| Crystal | Symmetry | Case | Method | Result |
|---|---|---|---|---|
| Hg$_{3}$S$_{2}$Te | Cc | - | MS-PBEl | calculated band gap 0.00 eV |
| yttrium aluminum oxide Y$_{6}$Al$_{2}$O | Fm-3m | (111)-oriented surface, 21.8 Å thick film | MACE-MPA-0 (machine-learned potential) | surface energy 1.11 J/m2 |
| Cs2SeS2 | Cmc21 | neutral Cs vacancy (site 1 of 2), 40-atom cell, from the pure elements | r²SCAN | formation energy 2.94 eV |
| thortveitite (Sc2Si2O7) | C2/m | Y substituting for Sc, 1 in 6 | HLE17 | calculated widest gap near the Fermi level 4.627 eV; calculated gap between filled and empty levels 4.627 eV |